DFT results

We ran r2SCAN+rVV10 on the (130) surface of K2Te3 (space group Cmc21) and found that its surface energy is 0.32 J/m2.
We ran DFT (r2SCAN) on RuSn (space group P213) and found that its lattice thermal conductivity along a at 300 K by the Boltzmann equation in r2SCAN is 5.02 W/(m K), its lattice thermal conductivity along b at 300 K by the Boltzmann equation in r2SCAN is 5.02 W/(m K), its lattice thermal conductivity along c at 300 K by the Boltzmann equation in r2SCAN is 5.02 W/(m K), its free path beyond which half of the heat is carried at 300 K by the Boltzmann equation in r2SCAN is 20.5 nm, its mean lattice thermal conductivity with one isotope of each element at 300 K by the Boltzmann equation in r2SCAN is 5.16 W/(m K) and its share of the heat-carrying phonons' scattering that is by four-phonon collisions at 300 K by the Boltzmann equation in r2SCAN is 5.1 %.
We ran DFT (r2SCAN) on Tb2PtCu (space group P21/m, #11) and found that its shear modulus is 28 GPa and its Young's modulus is 76 GPa.
When FeB-type YPt is calculated with optB86b-vdW, the density is 10.83 g/cm³ and the states at Fermi level is 0.58 per eV per atom.
When Ra3Sr3Sb2N2 (space group P63/mmc, #194) is calculated with HSE06, with r2SCAN's spin-orbit correction, the calculated band gap in the photodiode is 1.29 eV.
We ran DFT (r2SCAN) on Li3TaO4 (lithium orthotantalate) (space group P2/c, #13) and found that its magnetic moment is 0.00 μB/atom.
When the (11-20) surface of Hf3O (space group R-3c) is calculated with DFT (r2SCAN), the surface energy is 2.10 J/m2.
When Li4Ca2MgSi2N6 (space group C2/m, #12) is calculated with DFT (r2SCAN), the shear modulus is 90 GPa and the Young's modulus is 212 GPa.
We ran r2SCAN+rVV10 on Sc3Ag4Zn2 (space group Cccm) and found that its formation energy is -0.23 eV/atom.
We ran Boltzmann equation in the hybrid HSE06, with Ba's mass set to 226 on BaY2NiO5 (space group Immm) (temperature: 300, mass of: Ba, mass: 226.0) (remark: without scattering by spins) and found that its lattice thermal conductivity along b at 300 K by the Boltzmann equation in HSE06, with one element's mass changed is 2.59 W/(m K) and its lattice thermal conductivity along c at 300 K by the Boltzmann equation in HSE06, with one element's mass changed is 2.14 W/(m K).
We ran Boltzmann equation in r2SCAN on LaMg2ZnP3 (space group P63/mmc, #194) and found that its share of the lattice thermal conductivity that is tunnelling between modes at 300 K by the Boltzmann equation in r2SCAN is 1.47 %, its ratio of the best direction's lattice thermal conductivity to the worst's at 300 K by the Boltzmann equation in r2SCAN is 2.44, its lattice thermal conductivity in its worst direction at 300 K by the Boltzmann equation in r2SCAN is 4.26 W/(m K), its mean width of the phonons, as a share of their frequency, at 300 K by the Boltzmann equation in r2SCAN is 1.23 % and its mean lattice thermal conductivity at 300 K by the Boltzmann equation in r2SCAN is 8.35 W/(m K).
When CuFeO3 (space group R-3, #148) is calculated with PBE0, the largest atomic moment is 3.90 μB and the magnetisation is 0.72 T.